{"compound": "rhombohedral Sm4Fe3GeO12", "space_group": "#148", "method": "hybrid DFT (HSE06)", "remark": "4f moments left out", "maximum local magnetic moment [Bohr magnetons]": 3.96, "magnetization [T]": 0.00, "energy change from FM to the most stable non-FM ordering [meV per magnetic atom]": -111}